First-principles data

cubic Cu (space group Fm-3m), decohesion at a (111) layer of palladium atoms substituting for copper, Pd coverage 4.52 atoms nm⁻² or 1 per 4 primitive 1×1 cells, no net cell charge, cleavage through a 2.06 Å interlayer gap; r2SCAN meta-GGA (remark: not checked against measurements); energy per unit cross-sectional area to cleave into two relaxed surfaces 3.04 J m⁻²
cubic Al (space group Fm-3m), decohesion at a (111) layer of antimony atoms substituting for aluminum, Sb coverage 3.63 atoms nm⁻² or 1 per 4 primitive 1×1 cells, no net cell charge, cleavage through a 2.30 Å interlayer gap; RPBE on rescaled r2SCAN geometries (remark: not checked against measurements); energy per unit cross-sectional area to cleave into two relaxed surfaces 0.813 J m⁻²
orthorhombic TiSi2 (titanium silicide) (space group Fddd), (101) cleavage, C54-type structure, setting with b < a < c, cleavage between layers 1.03 Å apart, Si termination on both faces; PBEsol on rescaled r2SCAN geometries (remark: not checked against measurements); relaxed work of separation W_sep in the 1×1 surface cell (both surfaces combined) 4.55 J m⁻²; rigid decohesion energy (sum over both surfaces, no relaxation) 4.65 J m⁻²; σ_max of the rigid traction–separation curve (estimated at the r²SCAN peak position) 33.0 GPa
hexagonal Co (space group P63/mmc), decohesion at a (0001) layer of copper atoms substituting for cobalt, Cu coverage 4.78 atoms nm⁻² or 1 per 4 primitive 1×1 cells, no net cell charge, cleavage through a 1.98 Å interlayer gap; r2SCAN on rescaled PBEsol geometries (remark: not checked against measurements); energy per unit cross-sectional area to cleave into two relaxed surfaces 4.19 J m⁻²
cubic MgO (magnesium oxide) (space group Fm-3m), (110) cleavage, cleaved between atomic layers 1.48 Å apart, each surface terminated by both Mg and O; HSE06 on r2SCAN geometries (remark: not checked against measurements); relaxed work of separation W_sep in the 1×1 surface cell (both surfaces combined) 4.80 J m⁻²
cubic Fe-Al compound FeAl (space group Pm-3m), (100) cleavage, fracture surfaces ending in Fe and Al layers respectively, originally 1.42 Å apart; RPBE on rescaled r2SCAN geometries (remark: not checked against measurements); relaxed work of separation W_sep in the 1×1 surface cell (both surfaces combined) 5.09 J m⁻²; rigid decohesion energy (sum over both surfaces, no relaxation) 5.35 J m⁻²; σ_max of the rigid traction–separation curve (estimated at the r²SCAN peak position) 31.6 GPa
hexagonal Be (space group P63/mmc), (01-12) cleavage, interlayer spacing 0.44 Å at the cleavage plane; r2SCAN meta-GGA (remark: not checked against measurements); relaxed work of separation W_sep in the 1×1 surface cell (both surfaces combined) 4.62 J m⁻²; rigid decohesion energy (sum over both surfaces, no relaxation) 4.84 J m⁻²; maximum traction under rigid separation 40.4 GPa; separation δ at maximum traction 0.6 Å; rigid decohesion energy per bond crossing the cleavage plane 0.36 eV
hexagonal Ru (space group P63/mmc), (01-12) cleavage, interlayer spacing 0.53 Å at the cleavage plane; r2SCAN meta-GGA (remark: not checked against measurements); relaxed work of separation W_sep in the 1×1 surface cell (both surfaces combined) 6.67 J m⁻²; rigid decohesion energy (sum over both surfaces, no relaxation) 7.02 J m⁻²; maximum traction under rigid separation 43.0 GPa; separation δ at maximum traction 0.53 Å; rigid decohesion energy per bond crossing the cleavage plane 0.75 eV
cubic NbC (niobium carbide) (space group Fm-3m), (110) cleavage, cleaved between atomic layers 1.58 Å apart, each surface terminated by both Nb and C; PBEsol on rescaled r2SCAN geometries (remark: not checked against measurements; may be of another magnetic state; may depend on the slab's thickness); relaxed work of separation W_sep in the 1×1 surface cell (both surfaces combined) 6.74 J m⁻²
Al3Sc (space group Pm-3m), cleavage on the (110) plane, L12 structure, cut between atomic planes 1.44 Å apart, with Al and Sc outermost on one side and Al on the other; RPBE on rescaled r2SCAN geometries (remark: not checked against measurements); relaxed work of separation W_sep in the 1×1 surface cell (both surfaces combined) 2.65 J m⁻²; rigid decohesion energy (sum over both surfaces, no relaxation) 2.77 J m⁻²; σ_max of the rigid traction–separation curve (estimated at the r²SCAN peak position) 16.8 GPa
MoSi2 (space group I4/mmm), cleavage on the (101) plane, C11b structure, cut between atomic planes 0.98 Å apart, with Si outermost on both sides; r2SCAN meta-GGA (remark: not checked against measurements); relaxed work of separation W_sep in the 1×1 surface cell (both surfaces combined) 4.66 J m⁻²; rigid decohesion energy (sum over both surfaces, no relaxation) 5.00 J m⁻²; maximum traction under rigid separation 39.3 GPa; separation δ at maximum traction 0.56 Å; rigid decohesion energy per bond crossing the cleavage plane 0.60 eV
cubic C (space group Fd-3m), (111) cleavage, interlayer spacing 1.54 Å at the cleavage plane; r2SCAN meta-GGA (remark: not checked against measurements); relaxed work of separation W_sep in the 1×1 surface cell (both surfaces combined) 9.86 J m⁻²; rigid decohesion energy (sum over both surfaces, no relaxation) 11.43 J m⁻²; maximum traction under rigid separation 106.8 GPa; separation δ at maximum traction 0.45 Å; rigid decohesion energy per bond crossing the cleavage plane 3.91 eV